First-principles data

Task: estimate the vdW-DF-C09 result for La4Ga3Sn (Pmm2).
Answer: density of states within about 0.2 eV of the Fermi energy 1.033 states/eV per atom

Task: estimate the vdW-DF2 result for Sn$_3$C$_4$Si$_3$ (Imm2).
Answer: density of states within about 0.2 eV of the Fermi energy 0.216 states/eV per atom

Task: estimate the WC result for Hf$_2$C (P$\bar{3}$m1) (same cell size and shape as Ta$_2$C).
Answer: density of states within about 0.2 eV of the Fermi energy 0.548 states/eV per atom and avg. Fermi velocity v$_F$ 3.584 10⁵ m/s

Task: estimate the r2SCAN result for CrTiP (P$\bar{6}$2m) (biaxially strained by +1.6% in the (0001) plane).
Answer: density of states within about 0.2 eV of the Fermi energy 0.495 states/eV per atom, strain energy E$_s$ 8.481 meV atom⁻¹ and mean in-plane stress σ$_∥$ (positive = tensile) 6.685 GPa